First-principles data

Calculations on ordered Mg0.5Zn0.5O (space group P3m1) (15 GPa) with PBE yield a volume change of -9.611 %.
Calculations on W2MoSi4Ge2 (space group C2) (biaxial ε∥ = -3.6%, (001) plane) with PBE yield a longest W bond length in the first coordination shell of 2.687 Å and an εzz (z normal to the (001) plane) of 2.686 %.
With WC, we obtain for NbCu5 (space group R-3c) an electronic DOS in a window of about ±0.4 eV centered on the Fermi energy of 0.570 states/eV per atom.
Calculations on BiCl3 (space group P63/m) with r2SCAN yield a theoretical smallest direct gap of 3.645 eV.